{"compound": "VMo4B2As", "space_group": "I4/mcm", "method": "r2SCAN+rVV10", "enthalpy of formation [eV atom⁻¹]": -0.5}